As_Si at the (112)[11̄0] symmetric tilt grain boundary in C11b WSi₂, solute on the roomiest Si site, 0.82 nm² of boundary per solute atom; r2SCAN (remark: not checked against measurements); segregation energy from a substitutional site in bulk WSi2 (negative if bound) -0.40 eV